First-principles data

According to rev-vdW-DF2, the reaction Al(C2H5)3* + NiCl2* → Al(C2H5)3Cl* + NiCl* on Al/Ni-terminated NiAl(110) (remark: this method puts whole depositions too far uphill) has a ΔrE for separately adsorbed species of 0.31 eV.
According to optB88-vdW//rev-vdW-DF2, the reaction BH3* → BH2* + H* on Mo(110) precovered with 8.0 O per nm² (1.12 nm² cell) (remark: not checked against measurements; the layer rearranges into a higher form than its reference, and a lower one may exist) has a ΔrE for separately adsorbed species of -0.16 eV.
According to HSE06-D3(BJ)//r2SCAN+rVV10, the reaction C (second layer) + Si (top layer) → C (top layer) + Si (second layer) (direct exchange between the top two layers; the two bonded atoms swap places directly, with no adatom or vacancy to help) on H-covered Si(001)-2×1, strained by −1.5% in its plane (2.29 nm² cell) (remark: not checked against measurements) has an energy change of the reaction of -0.37 eV.
At the rev-vdW-DF2 level, CH3N(CH2)NH2* → CH3N(CH)NH2* + H* on Ni(111) (remark: not checked against measurements) shows a ΔrE for separately adsorbed species of -0.13 eV.
At the r2SCAN+rVV10//rev-vdW-DF2 level, scission of chemisorbed RuF2 into adsorbed RuF and adsorbed F on CsCl-type RuSi(110) with Ru/Si termination (remark: this method puts whole depositions too far uphill) shows a ΔrE for separately adsorbed species of -0.63 eV.
According to RPBE//r2SCAN+rVV10, the reaction PhCOOH → C7H5O2* + H* (by C-H scission; PhCOOH = benzoic acid) on pristine Cu(111) (0.88 nm² supercell) (remark: not checked against measurements) has a ΔE, separated reactants → adsorbed products of 2.17 eV.
At the RPBE//r2SCAN+rVV10 level, the reaction OH* + MeSO3H → O3SMe* + H2O (surface group's replacement) on hydroxylated monoclinic ZrO2(-111), with 4.5 bridging OH per nm² (1.33 nm² cell) (remark: not checked against measurements; the product isn't quite the equation's) shows a reaction energy with both reactants and products at infinite separation of -0.93 eV, an E(adsorbed products) − E(separated reactants), before desorption of -0.85 eV and a desorption energy of the gaseous product of -0.08 eV.
At the rev-vdW-DF2 level, the loss of one H atom from adsorbed CH3NH2 to the Co/Si-terminated CoSi(100) surface, leaving CH3NH* and H* (remark: not checked against measurements) shows a ΔrE for separately adsorbed species of 0.06 eV.
At the r2SCAN+rVV10//rev-vdW-DF2 level, surface decomposition of CH3CHCH3* to CH3CHCH2* + H* on the Si termination of TiSi2(111) in the C54 phase (remark: not checked against measurements) shows a ΔrE for separately adsorbed species of 0.42 eV.
At the r2SCAN+rVV10 level, the reaction BuSH → SBu* + H* (by S-H scission, opening one of the surface's Si-O bonds; BuSH = butanethiol) on SiO2(101) (α-cristobalite, 4.9 single SiOH/nm²) (1.63 nm² supercell) (remark: not checked against measurements) shows a ΔE, separated reactants → adsorbed products of 0.96 eV.
At the rev-vdW-DF2 level, the formation of cyclo[C(CHCH3)CHCHCHCH]* and OH* from adsorbed ethylcyclopentadienyl and O* on Ir(111) (remark: not checked against measurements) shows a ΔrE for separately adsorbed species of -0.30 eV.
At the rev-vdW-DF2 level, BBB(a) → B2(a) + B(a) on the Si-terminated (10-12) face of TaSi2 (remark: not checked against measurements; the surface itself rearranges) shows a ΔrE for separately adsorbed species of -0.09 eV.
According to optB88-vdW//rev-vdW-DF2, the surface reaction Rh(CH2CHCH2)2* + H* ⟶ Rh(CH2CHCH2)* + CH3CHCH2* on the Al/Rh-terminated RhAl(110) slab (remark: this method puts whole depositions too far uphill) has a ΔrE for separately adsorbed species of 0.01 eV.
At the RPBE//rev-vdW-DF2 level, the elementary step CHCHCHCH* → CHCHCH* + CH* on TiN(100) with mixed N/Ti termination (remark: not checked against measurements) shows a ΔrE for separately adsorbed species of 1.69 eV.
At the rev-vdW-DF2 level, the formation of Al(N(CH3)2)Cl* and Cl* from Al(N(CH3)2)Cl2* on the RuAl(100) surface terminated by aluminum (remark: this method puts whole depositions too far uphill) shows a ΔrE for separately adsorbed species of 0.55 eV.
At the rev-vdW-DF2 level, CH2C(OH)CHCO* → CH2C(O)CHCO* + H* on Rh(111) (remark: not checked against measurements) shows a ΔrE for separately adsorbed species of -0.21 eV.
According to RPBE//rev-vdW-DF2, Ti(C6H6)* → Ti* + C6H6* on the Al-terminated (110) surface of Al3Ti (remark: this method puts whole depositions too far uphill) has a ΔrE for separately adsorbed species of 1.64 eV.
At the rev-vdW-DF2 level, the reaction MoH2Cp2* → MoH2(cyclo[CCHCHCHCH])(Cp)* + H* on Si-terminated tetragonal MoSi2(112) (remark: this method puts whole depositions too far uphill) shows a ΔrE for separately adsorbed species of -1.12 eV.
At the r2SCAN+rVV10 level, the reaction GeH2(g) → GeH2* (addition to dangling bonds; the Ge atom bridges the two sites) at neighbouring atoms of two dimers in one row (bare Si and bare Si) on clean (001) surface of silicon with 2×1 periodicity (2.36 nm² surface cell) (remark: not checked against measurements; a state with two lone dangling bonds may have a lower, spin-polarized form) shows a ΔE_rxn from the separated reactants to the product of -3.12 eV.
At the optB88-vdW//rev-vdW-DF2 level, the reaction SiCl2CH3* → SiClCH3* + Cl* on Si-terminated tetragonal WSi2(112) (remark: not checked against measurements) shows a ΔrE for separately adsorbed species of -0.28 eV.
At the optB88-vdW//rev-vdW-DF2 level, WO(C2H5)Cl3* → WO(C2H4)Cl3* + H* on W(110) (remark: this method puts whole depositions too far uphill; a bond is so stretched that an adsorbate may be little more than its pieces) shows a ΔrE for separately adsorbed species of -0.55 eV.
At the optB88-vdW//r2SCAN+rVV10 level, the reaction RuO4 → RuO4* (between the inhibitors) at a full inhibitor layer of hexafluoroacetylacetone (enol) (bound by Hhfac → C5HO2F6* + ½ H2; 2.5 per nm²) on pristine Ru(0001) (1.57 nm² supercell) (remark: not checked against measurements) shows a ΔE, separated reactants → adsorbed products of -2.79 eV.
According to RPBE//r2SCAN+rVV10, the reaction PH3(g) → PH2* + H* (dissociative adsorption) at the two atoms of one dimer (bare Si and bare Si) on clean Si(001)-(2×1) surface with a nearby Ga atom in the nearest equivalent top site without a bond to the reaction site (2.36 nm² surface cell) (remark: not checked against measurements) has a ΔE_rxn from the separated reactants to the product of -1.76 eV.
At the rev-vdW-DF2//r2SCAN+rVV10 level, the reaction [C6H4N3]* + Hf(NMe2)4 → NMe2* + [C6H4N3]Hf(NMe2)3 (Hf(NMe2)4 = tetrakis(dimethylamido)hafnium) at a full inhibitor layer of benzotriazole (bound by benzotriazole + NH2* → C6H4N3* + NH3; 3.4 per nm²), less one molecule per cell, on amorphous Si3N4 film surface with NH2 and NH site densities of 4.3 and 4.3 nm⁻², respectively (1.16 nm² supercell) (remark: not checked against measurements; its edge-sharing tetrahedra may be unusually reactive; one patch of a glass that a learned potential made; the slab has a lower form) shows a ΔE, separated reactants → adsorbed products of -1.42 eV and a reaction energy to the fully separated products, referenced to the separated reactants of -0.70 eV.
At the HSE06-D3(BJ)//r2SCAN+rVV10 level, the reaction O-H* + Hf(NEtMe)4 → O-Hf(NEtMe)3* + HNEtMe (Hf(NEtMe)4 = tetrakis(ethylmethylamido)hafnium) on amorphous WO3 with an OH density of 4.1 nm⁻², as a model of native W oxide (1.46 nm² supercell) (remark: not checked against measurements; one patch of a glass that a learned potential made) shows a ΔE, separated reactants → adsorbed products of -2.71 eV, a reaction energy to the fully separated products, referenced to the separated reactants of -1.83 eV, a reaction energy from the separated reactants to the separated products, with the surface annealed of -2.23 eV and a desorption energy of the gaseous by-product of 0.89 eV.
At the rev-vdW-DF2//r2SCAN+rVV10 level, the reaction O-H* + HfCp(NMe2)3 → O-Hf(C5H5)(NMe2)2* + HNMe2 (HfCp(NMe2)3 = (cyclopentadienyl)tris(dimethylamido)hafnium) at a full inhibitor layer of acetylacetone (enol) (bound by Hacac + OH* → C5H7O2* + H2O; 3.3 per nm²) on a-HfO2 (6.7 OH/nm²) (1.19 nm² supercell) (remark: not checked against measurements; a surface atom is drawn up, over an unknown barrier; one patch of a glass that a learned potential made) shows a ΔE, separated reactants → adsorbed products of 0.66 eV and a reaction energy to the fully separated products, referenced to the separated reactants of 0.74 eV.
At the r2SCAN on r2SCAN+rVV10 geometries level, the reaction P=O + HF → P(F)-OH of one molecule with one P=O bond in borophosphosilicate glass with three B and two P to 14 Si (modelled as Si28B6P4O75) (at one 1.45 Å bond picked as typical, with the attacked P bonded to O at 1.45, O at 1.57, O at 1.57 and O at 1.58 Å, and the double bond's O to P at 1.45 Å, the 2nd of 2 such) (remark: the same calculation in r2SCAN+rVV10 missed its lab check on reaction energies; the glass is a bond-switching model) shows a reaction energy relative to the gas-phase molecule and the pristine glass (negative = exothermic) of -0.23 eV.
At the PBE0-D3(BJ) on r2SCAN+rVV10 geometries level, the reaction Si-O + H2O → Si-OH + H-O of one molecule with one Si-O bond in organosilicate glass (SiCOH) with CH3/Si = 2/3 (Si27C18O45H54 model) (minimum over the sampled bonds of this type) (remark: the same calculation in r2SCAN+rVV10 missed its lab check on reaction energies; the glass is a bond-switching model) shows a reaction energy relative to the gas-phase molecule and the pristine glass (negative = exothermic) of -0.41 eV.
At the rev-vdW-DF2//r2SCAN+rVV10 level, the etch step *NbO + *Cl → NbOCl(g) (the Nb is an adatom, and takes Cl from the terrace) on Nb(110) with 3.3 Cl per nm² on its terrace (1.23 nm² cell) (remark: not checked against measurements; its electronic state is in doubt; the open-shell product is less sure) shows a reaction energy with the separated products as the final state of 5.49 eV.
According to r2SCAN+rVV10//rev-vdW-DF2, SiHCl2(a) → SiHCl(a) + Cl(a) on the Si-terminated (110) face of Mo5Si3 (remark: not checked against measurements) has a ΔrE for separately adsorbed species of -0.18 eV.
At the rev-vdW-DF2//r2SCAN+rVV10 level, the reaction H* + H* → H2(g) (recombinative desorption) at neighbouring atoms of two dimers in one row (Si-H and Si-H) on H-passivated Si(001)-(2×1) with a single Sb atom in the closest equivalent top-layer position that has no bond to the reaction site (no H on Sb, 2.36 nm² surface cell) (remark: not checked against measurements) shows an energy change of reaction, final state = separated products of 2.24 eV, a ΔE(ads. products), pre-desorption reaction energy of 2.16 eV and a desorption energy of the gaseous product of 0.09 eV.
At the rev-vdW-DF2 level, the loss of one Cl atom from adsorbed SiClCH3 to the Ni/Si-terminated NiSi(111) surface, leaving SiCH3* and Cl* (remark: not checked against measurements) shows a ΔrE for separately adsorbed species of -0.85 eV.